Within r2SCAN, Ag2HfZn3 (space group P6/mmm, #191) is found to have an electrons per atom (filled shells, Hf 5d) of 3.4, a band centre from the Fermi level (filled shells, Hf 5d) of -2.09 eV, an electrons per atom (filled shells, Ag 4d) of 9.7, a band centre from the Fermi level (filled shells, Ag 4d) of -5.88 eV, an electrons per atom (filled shells, Zn 3d) of 10 and a band centre from the Fermi level (filled shells, Zn 3d) of -7.75 eV.
AgAuSn4 (space group P2/m) was studied in r2SCAN, where its electrons per atom (filled shells, Sn 5p) equals 2.5 and its band centre from the Fermi level (filled shells, Sn 5p) equals -3.36 eV.
CoW3(PO4)6 (space group R3) was studied in r2SCAN+U, where its electrons per atom (filled shells, Co 3d) equals 7.1, its band centre from the valence band top (filled shells, Co 3d) equals -2.12 eV, its electrons per atom (filled shells, W 5d) equals 3.2, its band centre from the valence band top (filled shells, W 5d) equals -6.29 eV, its electrons per atom (filled shells, P 3p) equals 1.0 and its band centre from the valence band top (filled shells, P 3p) equals -6.87 eV.
Within r2SCAN, AgCuPd (space group Cmcm, #63) is found to have an electrons per atom (filled shells, Pd 4d) of 9.5, a band centre from the Fermi level (filled shells, Pd 4d) of -2.41 eV, an electrons per atom (filled shells, Cu 3d) of 9.8, a band centre from the Fermi level (filled shells, Cu 3d) of -2.36 eV, an electrons per atom (filled shells, Ag 4d) of 9.9 and a band centre from the Fermi level (filled shells, Ag 4d) of -4.67 eV.
Within r2SCAN, CaMg9Ni3 (space group C2/m) is found to have an electrons per atom (filled shells, Ni 3d) of 9.1 and a band centre from the Fermi level (filled shells, Ni 3d) of -1.43 eV.
ZnIn6Ga (space group Amm2) was studied in r2SCAN, where its electrons per atom (filled shells, Zn 3d) equals 10, its band centre from the Fermi level (filled shells, Zn 3d) equals -7.48 eV, its electrons per atom (filled shells, In 5s) equals 1.3, its band centre from the Fermi level (filled shells, In 5s) equals -4.69 eV, its electrons per atom (filled shells, In 5p) equals 1.8 and its band centre from the Fermi level (filled shells, In 5p) equals -3.69 eV.
CaGaLaPd (space group F-43m, #216) was studied in r2SCAN, where its electrons per atom (filled shells, Ga 4s) equals 1.4, its band centre from the Fermi level (filled shells, Ga 4s) equals -5.95 eV, its electrons per atom (filled shells, Ga 4p) equals 2.4 and its band centre from the Fermi level (filled shells, Ga 4p) equals -1.37 eV.
Within r2SCAN, Ba6O18Sc2W3 (space group R-3m, #166) is found to have an electrons per atom (filled shells, O 2p) of 5.1 and a band centre from the valence band top (filled shells, O 2p) of -2.00 eV.